Calculated properties

At the SCAN level, P substituting for C in Sn3SiC4 (P-43m) (1 in 16) (remark: doubtful: it includes the strain energy of another functional's geometry) shows a substitution energy of 0.7 eV. At the DFT-PBEsol level, a (11-20)-oriented surface of Al$_6$Ag (R-3) (7.5 Å film) shows an average nearest-neighbor distance ⟨d$_{NN}$⟩ of 2.751 Å, a vertical distance between the film's topmost and bottommost nuclei of 6.766 Å and a shortest nearest-neighbor distance of 2.723 Å.